Q: What does PBEsol give for the (100) surface of Pb3CdS4 (Imm2) (10.1 Å film)?
A: The γ_surf is 0.5 J m-2.

Task: estimate the mBEEF result for the (110) surface of Y2CuGa (P4/mmm) (4.9 Å film) (remark: doubtful: it includes the strain energy of another functional's geometry).
Answer: γ_surf 1.1 J m-2

Q: What does WC give for the (100) surface of Ca2AgIn (Pmma) (10.5 Å film) (remark: doubtful: it includes the strain energy of another functional's geometry)?
A: The γ_surf is 0.7 J m-2.

Q: What does LDA+SOC give for a Ra2Sn(111) slab (No. 225) (19.6 Å thick) (remark: doubtful: it includes the strain energy of another functional's geometry)?
A: The γ_surf is 0.4 J m-2.

Task: estimate the r2SCAN result for a CaCu4Mg2(100) slab (No. 139) (13.1 Å thick).
Answer: γ_surf 1.2 J m-2

Q: What does r²SCAN+rVV10 give for a Ga2NP(010) slab (No. 8) (8.8 Å thick)?
A: The γ_surf is 0.8 J m-2.

Task: estimate the HSE06 result for a NbO8Ti2V(100) slab (No. 44) (9.8 Å thick) (remark: doubtful: it includes the strain energy of another functional's geometry).
Answer: γ_surf 1.1 J m-2

Q: What does HSE12 give for the (100) surface of Eu2CN2Cl2 (C2/m) (14.2 Å film) (remark: doubtful: it includes the strain energy of another functional's geometry)?
A: The γ_surf is 0.8 J m-2.

Q: What does r2SCAN give for a Ge3Mo2Si(010) slab (No. 8) (9.8 Å thick)?
A: The γ_surf is 2.2 J m-2.

Task: estimate the PET-OMat-S (machine-learned potential) result for a Cd2Se2Te3Zn3(010) slab (No. 8) (4.3 Å thick).
Answer: γ_surf 0.2 J m-2

Q: What does PBEsol give for a Ge3SeTe2(11-20) slab (No. 156) (6.1 Å thick)?
A: The γ_surf is 0.5 J m-2.

Task: estimate the HSE06 result for a Ca2Ge3Pd6(10-10) slab (No. 189) (12.6 Å thick) (remark: doubtful: it includes the strain energy of another functional's geometry).
Answer: γ_surf 1.0 J m-2

Task: estimate the MACE-MPA-0 (machine-learned potential) result for the (10-10) surface of Hf2Co3Ge (P63/mmc) (8.6 Å film).
Answer: γ_surf 2.3 J m-2

Task: estimate the r²SCAN+D3(BJ) result for a Mo3Nb2Ti(010) slab (No. 38) (6.8 Å thick).
Answer: γ_surf 3.1 J m-2

Q: What does r2SCAN give for the (110) surface of Sc5NiAg4 (P4/mmm) (6.9 Å film)?
A: The γ_surf is 1.2 J m-2.

Task: estimate the r²SCAN+rVV10 result for a RhSnTe(010) slab (No. 14) (9.9 Å thick).
Answer: γ_surf 1.3 J m-2